Computed values

When In3Al3NSb5 (space group P3m1, #156) is calculated with PET-MAD-S 1.6 (machine-learned potential) (remark: without LO-TO splitting), the highest zone-center phonon is 544 cm-1.
We ran MACE-MPA-0 (machine-learned potential) on LuPtNiSi2 (space group I4mm) (remark: without LO-TO splitting) and found that its highest zone-center phonon is 351 cm-1.
When PbAl2ZrO6 (space group R32) is calculated with SevenNet-0 (machine-learned potential) (remark: without LO-TO splitting), the highest zone-center phonon is 770 cm-1.
When SrCdZnAs2 (space group P3m1) (+2% biaxial strain in the (0001) plane) is calculated with r2SCAN+D4 (remark: without LO-TO splitting), the highest zone-center phonon is 182 cm-1.